* SrCa3Mn2O8 in P4mm: PBE+U a 3.765 Å, lattice constant c 12.09 Å
* SnS2 in Fd-3m, +2.25% biaxial strain in the (001) plane: HSE06@PBE calculated Eg 1.9 eV; vs lab value: unstrained SnS2 (hexagonal, P-3m1): band gap = 2.3 eV
* HfSn3O8 in P2/m: DFT (LDA) formation energy -2.6 eV/atom
* B2 SiRu: DFT-PBEsol DOS near EF (about ±0.2 eV) 0.113 states/eV per atom, Voigt–Reuss–Hill shear modulus 121.0 GPa, polycrystalline Young's modulus (Hill) 316.9 GPa, elastic constant C11 536.3 GPa, elastic constant C12 147.5 GPa, elastic constant C44 87.24 GPa